At the HSE06 with spin–orbit coupling level, rock-salt YN (Fm-3m) shows a n$_i$(600 K) of 1.7e+15 per cm³ and a n$_i$(900 K) of 1.1e+17 per cm³.